Simulation summary

When the (11-20) surface of YPtP in P-6m2 (8.2 Å film) is calculated with WC (remark: doubtful: it includes the strain energy of another functional's geometry), the surface energy per unit area is 1.56 J m⁻².
We ran r2SCAN on the (10-10) surface of NbNi2 in P63/mmc (4.1 Å film) and found that its surface energy per unit area is 2.45 J m⁻².
We ran PBEsol on the (110) surface of Rb2LaOsO6 in Fm-3m (12.1 Å film) and found that its surface energy per unit area is 0.79 J m⁻².
We ran PET-MAD-S 1.6 (machine-learned potential) on the (100) face of orthorhombic MoPt2 in #71 (slab thickness = 8.2 Å) and found that its surface energy per unit area is 2.71 J m⁻².
When the (110) face of monoclinic La3PdZn in #12 (slab thickness = 10.4 Å) is calculated with r2SCAN, the surface energy per unit area is 0.93 J m⁻².
When the (11-20) face of trigonal PtB in #164 (slab thickness = 4.6 Å) is calculated with r2SCAN, the surface energy per unit area is 1.87 J m⁻².
We ran PBEsol on the (100) face of tetragonal FeRhNi2 in #139 (slab thickness = 3.6 Å) and found that its surface energy per unit area is 2.59 J m⁻².
When the (100) face of orthorhombic SrSeO4 in #63 (slab thickness = 11.2 Å) is calculated with PBEsol, the surface energy per unit area is 0.25 J m⁻².